Crystal, Symmetry, System, Theory, Calculated band gap [eV]
Al2Cu5Si(100) surface, I4/mmm, slab thickness = 3.8 Å, DFT-HSE06, 0.0
RbK2I3, P-3m1, -, r²SCAN+rVV10+SOC, 4.1